aqueous cleavage of the Si-Si bond of SiH(OSiH3)(SiH3)-SiH3 (a cluster model of silicon's native oxide) by F⁻ with NH4⁺, reactants plus 3 explicit H2O, preformed etchant complex conc. 1 M, associative mechanism | ωB97M-V/SMD//B3LYP-D4 (remark: this method missed its lab check; no saddle was found, so a constrained structure stands in for it) | first transition-state free energy referenced to the reactants at infinite separation (silicon–fluorine bond formation, 25 °C): 41.1 kJ/mol | ΔG‡ of TS2 (Si–Si scission, 25 °C) measured from the separated reactants: 69.9 kJ/mol
aqueous oxidation of the Si-Si bond of SiH3-SiH3 (a cluster model of silicon) by H2O2 with HCl, extra explicit H2O: 3, etchant: 1 M and preassociated, oxidation: multistep | DLPNO-CCSD(T)/CBS//B3LYP-D4 plus ωB97M-V/SMD solvation (remark: this method missed its lab check; the vibrations don't confirm a saddle) | first transition-state free energy referenced to the reactants at infinite separation (silicon–oxygen bond formation, 25 °C): 143.4 kJ/mol
the aqueous cleavage of the Si-Br bond of Si(SiH3)3-Br (a cluster model of silicon after a halogen's etch) by acid hydrolysis with H3O⁺, 1 further explicit water, etchant at 1 mol/L, associative path | DLPNO-CCSD(T)/CBS//B3LYP-D4 plus ωB97M-V/SMD solvation (remark: this method missed its lab check; no saddle was found, so a constrained structure stands in for it; with so few waters the separated reactants lie too high, so the etchant seems too reactive) | first transition-state free energy referenced to the reactants at infinite separation (silicon–oxygen bond formation, 25 °C): 83.7 kJ/mol | Gibbs energy of the Si–Br cleavage transition state (TS2) at 25 °C measured from the reactants at infinite separation: 124.4 kJ/mol
aqueous cleavage of the Ge-O bond of GeH(GeH3)2-OH (a cluster model of germanium) by acid hydrolysis with H3O⁺, 1 M etchant, 3 more waters treated explicitly, associative channel | ωB97M-V/C-PCM//B3LYP-D4 (remark: this method missed its lab check; no saddle was found, so a constrained structure stands in for it) | first transition-state free energy referenced to the reactants at infinite separation (germanium–oxygen bond formation, 25 °C): 36.9 kJ/mol | Gibbs energy of the Ge–O cleavage transition state (TS2) at 25 °C measured from the reactants at infinite separation: 48.3 kJ/mol
the aqueous cleavage of the Si-Si bond of Si(SiH3)3-SiH3 (a cluster model of silicon) by water (helped by H3PO4), 3 further explicit waters, etchant at 1 mol/L, associative path | LC-ωPBE-D3(BJ)/SMD//B3LYP-D4 (remark: this method missed its lab check; in ωB97M-V/SMD it lies below a neighboring minimum, so is no barrier from that side) | Gibbs free energy of the first transition state (Si-O bond formation and 2 H transfers) relative to the separated reactants at 25 °C: 151.7 kJ/mol | ΔG‡ of TS3 (step with 2 H transfers) with respect to the separated reactants at 25 °C: 167.1 kJ/mol
aqueous reaction in which the HO$_2$⁻ anion oxidizes the silicon–germanium bond of the SiGe model cluster SiH$_2$(GeH$_3$)-GeH$_3$, no additional explicit water molecules, 1 M etchant, stepwise oxidation | DLPNO-CCSD(T)/CBS//B3LYP-D4 plus ωB97M-V/SMD solvation (remark: this method missed its lab check; no saddle was found, so a constrained structure stands in for it; with so few waters the separated reactants lie too high, so the etchant seems too reactive) | first transition-state free energy referenced to the reactants at infinite separation (silicon–oxygen bond formation, 25 °C): 31.4 kJ/mol
aqueous Ga-N scission with F⁻ as the etching species (Ga(OH)$_2$(H$_2$O)-NHGa(OH)$_2$(H$_2$O) cluster for GaN), 3 additional explicit H₂O, etchant at 1 mol L⁻¹, path starting with binding of the new group at the metal center | ωB97M-V/C-PCM//B3LYP-D4 (remark: this method missed its lab check; includes the metal's uptake of water; the metal may hold too few waters; forms with a further bridge, which can be much lower, were left out) | first transition-state free energy referenced to the reactants at infinite separation (gallium–fluorine bond formation, 25 °C): 8.2 kJ/mol